DFT results

optB86b-vdW run on VPtSe2Te2, two-dimensional (2D) nanosheet finished: DOS near EF (about ±0.2 eV) = 0.554 states/eV per atom, spin polarization near EF = 44.75 %, largest on-site spin moment = 0.858 μB